According to r²SCAN+rVV10, a-Al₀.₄₁B₀.₃₂Si₀.₂Zn₀.₀₇O₁.₅₆₅ (remark: a learned potential made the glass) has a longitudinal sound velocity of 6.33 km s⁻¹ and a transverse sound velocity of 3.60 km s⁻¹.

According to r²SCAN with HSE06's shift, a-Ta₀.₅₅Ba₀.₁₉Ge₀.₁₅Si₀.₁₁O₂.₀₈₅ (remark: a learned potential made the glass) has a calculated Tauc optical gap of 5.060 eV and a refractive index (633 nm) of 1.882.

At the r²SCAN with HSE06's shift level, a-Si₀.₆₆N₀.₃₄ (2.445 g/cc) (remark: a learned potential made the glass; this method failed a lab check: refractive index) shows a refractive index (633 nm) of 3.186.

At the r2SCAN meta-GGA level, amorphous Fe₈₃P₁₇ alloy (remark: a learned potential made the glass; some cells are partly ordered) shows a harmonic specific heat at 100 K of 0.247 kJ/(kg K), a harmonic specific heat at 150 K of 0.342 kJ/(kg K), a harmonic specific heat at 200 K of 0.393 kJ/(kg K), a harmonic specific heat at 250 K of 0.421 kJ/(kg K), a harmonic specific heat at room temperature of 0.439 kJ/(kg K) and a harmonic specific heat at 400 K of 0.457 kJ/(kg K).

At the r²SCAN+rVV10 level, a-Ti₀.₆Ta₀.₄O₂.₂ (remark: a learned potential made the glass) shows a harmonic specific heat at 100 K of 0.167 kJ/(kg K), a harmonic specific heat at 150 K of 0.259 kJ/(kg K), a harmonic specific heat at 200 K of 0.332 kJ/(kg K), a harmonic specific heat at 250 K of 0.387 kJ/(kg K), a harmonic specific heat at room temperature of 0.428 kJ/(kg K) and a harmonic specific heat at 400 K of 0.482 kJ/(kg K).

According to r2SCAN meta-GGA, amorphous Zn37Sn34Ga29 oxide (remark: a learned potential made the glass) has a static relative permittivity of 13.434.

According to r²SCAN+rVV10, a-Ga₁₇Ge₂₈Se₅₅ (remark: a learned potential made the glass; this method failed its lab check; its conductivities tend to be low) has an AF thermal conductivity at 600 K of 0.220 W/(m K).

According to r2SCAN meta-GGA, amorphous B₂₁Fe₇₁Ta₈ alloy (remark: a learned potential made the glass) has a mass density (ρ) of 8.53 g/cc.

At the r2SCAN meta-GGA level, a Fᵢ center in a-Ti₀.₃₃₃₃O₀.₆₆₆₇ (site-averaged, EF at the VBM, chemical potential referenced to molecular F₂) (remark: the same calculation in HSE06 failed its lab check; a learned potential made the glass) shows an E_f (q = 0) of -1.08 eV and an E_f (q = -1) of -0.69 eV.

At the r²SCAN with HSE06's shift level, a-Ge₃₂S₁₉Se₂₅Te₂₄ (remark: a learned potential made the glass; this method failed a lab check: Tauc gap, between like materials) shows a calculated Tauc optical gap of 1.048 eV.

According to r²SCAN+rVV10, amorphous Si38Al37Ca25 oxide (remark: a learned potential made the glass) has a mass density (ρ) of 2.711 g/cc, a Young's modulus (Y) of 82.017 GPa, an average coordination number of the cations of 4.590, an average bond length of 1.938 angstrom and a formation energy per atom of -3.182 eV/atom.

At the r2SCAN meta-GGA level, a-Al₀.₅₅Na₀.₂₇Zr₀.₁₈O₁.₃₂ (remark: a learned potential made the glass) shows a static relative permittivity of 8.940.

According to r²SCAN+rVV10, a-Ge₂₇S₂₃Se₅₀ (remark: a learned potential made the glass) has a mass density (ρ) of 3.655 g/cc, a Young's modulus (Y) of 12.807 GPa, a mean coordination number ⟨r⟩ of 2.540, an average bond length of 2.323 angstrom and a formation energy per atom of -0.184 eV/atom.

According to r²SCAN+rVV10, a-Sn₀.₆₅Ga₀.₃₅O₁.₈₂₅ (remark: a learned potential made the glass) has a mass density (ρ) of 6.27 g/cc.

According to r²SCAN+rVV10, a-Ti₀.₆₇Si₀.₂₁Hf₀.₁₂O₂ (remark: a learned potential made the glass) has a mass density (ρ) of 4.20 g/cc.

According to r²SCAN+rVV10, a-Ge₄₈Te₅₂ (remark: a learned potential made the glass; its conductivities tend to be high) has a minimum thermal conductivity at room temperature (Cahill-Pohl model) of 0.31 W/(m K), a Cahill-Pohl minimum thermal conductivity at high temperature of 0.32 W/(m K), a longitudinal sound velocity of 2.64 km s⁻¹ and a transverse sound velocity of 1.48 km s⁻¹.

According to r²SCAN+rVV10, a-Ge₆Sb₃₄Se₆₀ (remark: a learned potential made the glass; this method failed its lab check; its conductivities tend to be low) has an AF thermal conductivity at 600 K of 0.166 W/(m K).

According to r2SCAN meta-GGA, a-Hf₀.₇₆Ti₀.₂₄O₂ (remark: a learned potential made the glass) has a static relative permittivity of 20.409.

At the r2SCAN meta-GGA level, amorphous B₃₁Co₆₉ alloy (remark: a learned potential made the glass) shows a harmonic specific heat at 500 K of 0.524 kJ/(kg K) and a harmonic specific heat at 600 K of 0.536 kJ/(kg K).

At the r²SCAN+rVV10 level, amorphous In57Ga33Al10 oxide (remark: a learned potential made the glass; this method failed its lab check; its conductivities tend to be low) shows a thermal conductivity (Allen-Feldman, 300 K) of 0.783 W/(m K) and a thermal diffusivity at room temperature of 0.314 mm²/s.

At the r²SCAN+rVV10 level, a-Al₀.₃₄Ti₀.₁₃Te₀.₅₃O₁.₈₃ (remark: a learned potential made the glass; this method failed its lab check; its conductivities tend to be low) shows a thermal conductivity (Allen-Feldman, 300 K) of 0.649 W/(m K) and a thermal diffusivity at room temperature of 0.302 mm²/s.

At the r²SCAN with HSE06's shift level, a-Ge₁₄Se₅₆Te₃₀ (remark: a learned potential made the glass; this method failed a lab check: Tauc gap, between like materials) shows a calculated Tauc optical gap of 1.146 eV.

According to r²SCAN+rVV10, a-Ta₀.₆₉Al₀.₂₆Ga₀.₀₅O₂.₁₉ (remark: a learned potential made the glass; this method failed its lab check; its conductivities tend to be low) has an AF thermal conductivity at 100 K of 0.349 W/(m K), an AF thermal conductivity at 150 K of 0.473 W/(m K), an AF thermal conductivity at 200 K of 0.564 W/(m K), an AF thermal conductivity at 250 K of 0.632 W/(m K), an AF thermal conductivity at 400 K of 0.751 W/(m K) and an AF thermal conductivity at 500 K of 0.793 W/(m K).

According to r2SCAN meta-GGA, a-Ge₂₇S₃₀Se₂₈Te₁₅ (remark: a learned potential made the glass) has a static relative permittivity of 8.040.

At the r²SCAN+rVV10 level, a-Al₀.₇₂Si₀.₂₈O₁.₆₄ (remark: a learned potential made the glass; this method failed its lab check; its conductivities tend to be low) shows an AF thermal conductivity at 100 K of 0.509 W/(m K), an AF thermal conductivity at 150 K of 0.788 W/(m K), an AF thermal conductivity at 200 K of 1.00 W/(m K), an AF thermal conductivity at 250 K of 1.16 W/(m K), an AF thermal conductivity at 400 K of 1.43 W/(m K) and an AF thermal conductivity at 500 K of 1.52 W/(m K).

At the r²SCAN with HSE06's shift level, a-Ge₂₆Si₃₉Te₃₅ (remark: a learned potential made the glass; this method failed a lab check: Tauc gap, between like materials) shows a calculated Tauc optical gap of 0.763 eV.

According to r²SCAN+rVV10, a-Hf₀.₅₈Si₀.₄₂O₂ (remark: a learned potential made the glass; this method failed its lab check; its conductivities tend to be low) has a thermal conductivity (Allen-Feldman, 300 K) of 0.645 W/(m K) and a thermal diffusivity at room temperature of 0.295 mm²/s.

According to HSE06 hybrid DFT, interstitial F in amorphous WO3 (mean over sites) (remark: this method missed its lab check; a learned potential made the glass) has an ε_vert(0→-1) − E_VBM of 2.91 eV and a vertical (Franck–Condon) 0 → -1 transition level below the CBM of 0.85 eV.

At the r²SCAN+rVV10 level, a-Si₀.₅₆C₀.₃₆H₀.₀₈ (2.192 g/cc) (remark: a learned potential made the glass) shows a Young's modulus (Y) of 131.222 GPa, an average bond length of 2.008 angstrom, a formation energy per atom of 0.253 eV/atom and a pressure of -5.161 GPa.

At the r²SCAN+rVV10 level, a-In₀.₇Sn₀.₁₈W₀.₁₂O₁.₇₇ (remark: a learned potential made the glass) shows an average Born dynamical charge of indium of 3.39 e, an average Born dynamical charge of oxygen of -2.16 e, an average Born dynamical charge of tin of 4.12 e and an average Born dynamical charge of tungsten of 5.94 e.

At the r2SCAN meta-GGA level, a-Si₀.₉Li₀.₁O₁.₈₅ (remark: a learned potential made the glass) shows a static relative permittivity of 4.278.

According to r2SCAN meta-GGA, amorphous Si₃₈Zr₆₂ alloy (remark: a learned potential made the glass; not converged) has a thermoelectric power (TEP) at room temperature of 1.3 μV/K.